First-principles data

At the PBEsol on HSE06 geometries level, Fe on Ge's site in rutile GeO2 [P42/mnm] (charge +1, spin 3/2, about D2h symmetry, nucleus: Ge with 6 O at 1.87 to 1.97 Å, 3.47 Å from the atom with the most spin, mean of 4 alike) (remark: not a gapped ground state in this method; the sign means little, as η is near 1) shows a quadrupole coupling eQVzz/h of ⁷³Ge of -17.5 MHz.